DFT results

compound	space group	system	method	remark	result
NbS2Cl2	Cm	-	r2SCAN+rVV10	-	hole mass in the heaviest direction 12.67 mₑ; holes' distance to the next band at their edge 0.91 eV; electrons' least distance to the next band, among the states near their edge 0.32 eV; holes' least distance to the next band, among the states near their edge 0.39 eV; mean hole mass within the layers 5.95 mₑ
Zr3Si2	P4/mbm	-	PBEsol, quasi-harmonic to first order	-	mean linear thermal expansion at 300 K by PBEsol 7.1 10⁻⁶/K; mean linear thermal expansion from 300 to 1000 K by PBEsol 7.9 10⁻⁶/K; mean Grüneisen parameter at 300 K by PBEsol 1.43; thermal pressure coefficient at 300 K by PBEsol 2.97 MPa/K
KBeAs	C2/m	-	r²SCAN	-	net moment 0.00 μB/atom
NaAlTe2	I4/mcm	-	r2SCAN+rVV10	-	density 4.42 g/cm³; energy above competing phases -5 meV/atom; cohesive energy 3.28 eV/atom
LaTiO3F	Cmc2_1	-	HSE	-	theoretical least direct gap 5.09 eV
K2Ta2WO9	Cm	-	r²SCAN	-	net moment 0.00 μB/atom
Ag2BaSe2	P-3m1	-	r2SCAN+rVV10	-	net moment 0.00 μB/atom
K2SrZnBi2	I-4m2	-	HSE	-	theoretical band gap 0.24 eV
Ti2MoSnH2	P4_2/mmc	element: H	a learned potential, harmonic, on a structure that the potential relaxed and DFT didn't	-	lowest optical phonon at Γ (negative if imaginary) by a learned potential 108 cm⁻¹; highest phonon at Γ without the LO shift by a learned potential 1534 cm⁻¹; lowest phonon among the waves that double the cell (negative if imaginary) by a learned potential 77 cm⁻¹; most imaginary phonon (negative, or 0 if there is none) by a learned potential 0 cm⁻¹; top of the phonon spectrum by a learned potential 1543 cm⁻¹; mean phonon frequency by a learned potential 546 cm⁻¹
NaLiPd2	P-6m2	-	r²SCAN	-	phonon-limited resistivity at 300 K along the best direction 2.76 μΩ cm; ratio of the highest to the lowest resistivity by direction 2.65; phonon-limited resistivity at 77 K by Ziman's formula in r2SCAN 0.61 μΩ cm; rise of the phonon-limited resistivity with temperature at 300 K in r2SCAN 0.36 % per K; Drude lifetime of the electrons at 300 K in r2SCAN 39.3 fs; plasma energy in r2SCAN 5.98 eV
Y4Nb3O12(AsO4)	P-4	-	r2SCAN+rVV10	-	energy of formation -3.31 eV/atom
Sr7Ag2Al12O24	R3m	-	r²SCAN	-	theoretical Kane energy of the transition across the least direct gap 2.95 eV
NaSnF	P4/mmm	-	r2SCAN+rVV10	-	volume 19.7 Å³/atom
Zn4Si4Sb3As5	P1	-	r²SCAN	-	electron mass in the lightest direction 0.13 mₑ; electron mass in the heaviest direction 0.18 mₑ; density-of-states mass of the electrons 0.14 mₑ; electrons' distance to the next band at their edge 0.39 eV; electrons' least distance to the next band, among the states near their edge 0.34 eV; distance from the electrons' edge to the other spin's 0.00 eV
Zr3IrTe3	P6_3/m	-	r2SCAN+rVV10	the magnetic order is undecided	net moment 0.00 μB/atom
TbCrSe3	Pnma	-	r2SCAN, averaged at 300 K	-	mean hole mass 0.51 mₑ